Calculated properties

Compound; Space group; Case; Functional; Remark; Result
ferroelectric LN; #161; Bi_Li defect, 1 in 8; AM05; doubtful: the moment doesn't fit the electron count, so bands are partly filled on this k-mesh; "M_tot per cell 0.739 Bohr magnetons; largest local magnetic moment (spin contribution) 0.087 Bohr magnetons"
alpha-Ga2O3; R-3c; Ta substituting for Ga, 1 in 16; N12; doubtful: the moment doesn't fit the electron count, so bands are partly filled on this k-mesh; "M_tot per cell 1.481 Bohr magnetons; largest local magnetic moment (spin contribution) 0.929 Bohr magnetons"
Al1 Ga5 N6; #25; neutral Vac_Ga defect (site 2 of 3), 48-atom cell; PBEsol; -; "M_tot per cell 3 Bohr magnetons; largest local magnetic moment (spin contribution) 0.498 Bohr magnetons"
F6 Th1 Tl2; #189; neutral Tl_i defect, 27-atom cell; BEEF-vdW; doubtful: the k-mesh, or the interpolation on it, may be too coarse; "M_tot per cell 0.331 Bohr magnetons; largest local magnetic moment (spin contribution) 0.040 Bohr magnetons"
B2 K2 S7; #2; Sr_K defect, 1 in 8; BLYP+D3(BJ); -; "M_tot per cell 1 Bohr magnetons; largest local magnetic moment (spin contribution) 0.424 Bohr magnetons"
BaAg2F8; I422; Zn substituting for Ag, 1 in 6; r2SCAN+rVV10; -; "M_tot per cell 1 Bohr magnetons; largest local magnetic moment (spin contribution) 0.293 Bohr magnetons"
magnesium metagermanate ilmenite; -; Co_Ge defect, 1 in 14; r2SCAN+rVV10; -; "M_tot per cell 5 Bohr magnetons; largest local magnetic moment (spin contribution) 3.229 Bohr magnetons"
cesium tetrachloroplatinate; #123; neutral Vac_Cl defect, 28-atom cell; r2SCAN+rVV10; -; "M_tot per cell 1 Bohr magnetons; largest local magnetic moment (spin contribution) 0.522 Bohr magnetons"
Cd6SSe2Te3; C222; Sb substituting for Se, 1 in 4; PBEsol; doubtful; "M_tot per cell 0.182 Bohr magnetons; largest local magnetic moment (spin contribution) 0.052 Bohr magnetons"
15R-silicon carbide; -; Nb_Si defect (site 2 of 5), 1 in 20; r2SCAN+D3(BJ)-ATM; -; "M_tot per cell 0.970 Bohr magnetons; largest local magnetic moment (spin contribution) 0.424 Bohr magnetons"
Br1 Cl3 Ta1; #71; S_Br defect, 1 in 8; r2SCAN+D3(BJ); -; "M_tot per cell 1 Bohr magnetons; largest local magnetic moment (spin contribution) 0.281 Bohr magnetons"
coesite (silicon dioxide); -; Ir_Si defect (site 2 of 2), 1 in 8; MS-B86bl; -; "M_tot per cell 1 Bohr magnetons; largest local magnetic moment (spin contribution) 0.620 Bohr magnetons"
Cd8 P1 S5 Te2; #111; far pair; r2SCAN; doubtful; "M_tot per cell 0.480 Bohr magnetons; largest local magnetic moment (spin contribution) 0.146 Bohr magnetons"
Pb5SnS3Se3; P3m1; N substituting for S (site 1 of 3), 1 in 9; rev-vdW-DF2; doubtful; "M_tot per cell 0.423 Bohr magnetons; largest local magnetic moment (spin contribution) 0.042 Bohr magnetons"
Cs2 I6 Na1 V1; #164; neutral Ar_i defect, 30-atom cell; HISS; -; "M_tot per cell 6 Bohr magnetons; largest local magnetic moment (spin contribution) 2.069 Bohr magnetons"
potassium plumbate; #36; P_O defect (next to 2 Pb), 1 in 18; DD-RSH-CAM; -; "M_tot per cell 1 Bohr magnetons; largest local magnetic moment (spin contribution) 0.390 Bohr magnetons"
Eu1 O8 Rb1 S2; #15; N_O defect (site 2 of 4), 1 in 32; PBEsol; doubtful; "M_tot per cell 26.19 Bohr magnetons; largest local magnetic moment (spin contribution) 6.172 Bohr magnetons"
Mn1 Pt7; #139; Mg_Mn defect, 1 in 4; r2SCAN; doubtful; M_tot per cell 5.893 Bohr magnetons
Fe1 Ru1 Sn1 Zr1; #216; neutral Fe_Sn defect, 32-atom cell; MS0; doubtful: the moment doesn't fit the electron count, so bands are partly filled on this k-mesh; "M_tot per cell 4.125 Bohr magnetons; largest local magnetic moment (spin contribution) 3.380 Bohr magnetons"
Fe1 Ir7; #139; Pt_Fe defect, 1 in 4; PBEsol; doubtful; M_tot per cell 2.508 Bohr magnetons
Mn3 Ni2 O8; #12; Cu_Ni defect, 1 in 8; PBEsol; -; "M_tot per cell 21 Bohr magnetons; largest local magnetic moment (spin contribution) 2.406 Bohr magnetons"
Mg6 O8 Ti1; #225; neutral H_i defect, 30-atom cell; r2SCAN; -; "M_tot per cell 1 Bohr magnetons; largest local magnetic moment (spin contribution) 0.465 Bohr magnetons"
orthorhombic zinc silicon nitride; #33; Ag_Zn defect, 1 in 8; OFR2; -; "M_tot per cell 0.999 Bohr magnetons; largest local magnetic moment (spin contribution) 0.253 Bohr magnetons"
Cs4 O4 Ru1; #87; Br_O defect, 1 in 16; r2SCAN+D3(BJ)-ATM; "not the ground state; doubtful: the moment doesn't fit the electron count, so bands are partly filled on this k-mesh"; "M_tot per cell 7.788 Bohr magnetons; largest local magnetic moment (spin contribution) 1.253 Bohr magnetons"